Computed values

Task: estimate the PBEsol result for Sn5STe4 (R3m) (+3% biaxial strain in the (11-20) plane, other dimensions held) (remark: doubtful: the gap is so narrow that the bands may be crossed or inverted).
Answer: calculated bandgap energy 0.0 eV

Q: What does r2SCAN+D3(BJ) give for GePBr (P63mc, #186)?
A: The calculated bandgap energy is 0.4 eV.

Task: estimate the HSE06 result for WGaI6 (F-43m, #216).
Answer: calculated bandgap energy 0.0 eV

Task: estimate the HSE06 result for Ti4InN2S (P-6m2, #187).
Answer: calculated bandgap energy 0.0 eV